Simulation summary

- Co in No. 225, adsorbed atomic O on the (111) surface, unreconstructed stepped (332) slab, type-B close-packed step edge with a triangular microfacet, terraces 11.3 Å across, 7.3 Å of step per O atom: r2SCAN+rVV10 on rescaled PBEsol geometries (remark: this method missed its lab check; a single point with large forces left, so relaxing it would change the energy) energetic preference for the best step site over the best terrace site (positive for accumulation at steps) 0.37 eV, ΔE_step per unit step length (O, terrace → step) -50 meV/Å, log₁₀(θ_step/θ_terrace) for the most favorable step and terrace sites in the dilute Boltzmann limit at 25 °C 6.3, log₁₀(θ_step/θ_terrace) for the most favorable step and terrace sites in the dilute Boltzmann limit at 200 °C 4.0, log₁₀(θ_step/θ_terrace) for the most favorable step and terrace sites in the dilute Boltzmann limit at 400 °C 2.8